When the band of the O-H stretch of OH bonded to Hf and Si (one mode per cell) at the reacting site before the step O-HfCl(OH)2* + H2O → O-Hf(OH)3* + HCl (earlier: HfCl4 binds at O-H and loses Cl as HCl, then H2O replaces the grafted group's Cl with OH, releasing HCl (twice)) on hydroxylated α-cristobalite SiO2(101) (single silanols, 4.9 OH/nm²) (cell area 1.6 nm²) is calculated with PBEsol (remark: not checked against measurements; rough, from few k-points), the absolute IR intensity A per cell (E ∥ surface, both directions summed) is 180 km/mol.